At the DFT-r2SCAN level, Mg on Ga's site next to a vacancy of Ga in zinc-blende GaAs in F-43m (remark: Mg_Ga–v_Ga(0) can rearrange into a lower defect; the host may rearrange around Mg_Ga–v_Ga(0); Mg_Ga–v_Ga can rearrange into a lower defect) shows a transition level above valence band (0/-2) of 0.26 eV.
At the r²SCAN+rVV10 with HSE06 band edges level, europium replacing potassium in Be1 K4 P2 in #166 (Wyckoff site 6c, atomic coordinates 0, 0, 0.21) (remark: further charges may be stable) shows a transition level above valence band (+2/+1) of 0.11 eV and a transition level below conduction band (+2/+1) of 1.78 eV.